Simulation summary

## H2 Mg4 O5 [P-3m1, trigonal]
LDA results
calculated smallest valence-to-conduction band gap at the same k-point: 4.328 eV